DFT results

- monoclinic Sr2CoN2O8 (C2/m, #12), P = 2 GPa: HLE16 net spin moment 0.23 Bohr magnetons per atom
- cubic NbNi7 (Fm-3m, #225): r2SCAN net spin moment 0.27 Bohr magnetons per atom
- cubic TaRuCoGa (F-43m, #216), biaxially strained by +1% in the (111) plane: PBEsol+SOC net spin moment 0.24 Bohr magnetons per atom
- rhombohedral Cr2Co3Sn2 (R3m, #160), biaxially strained by +2% in the (0001) plane: PBEsol net spin moment 0.72 Bohr magnetons per atom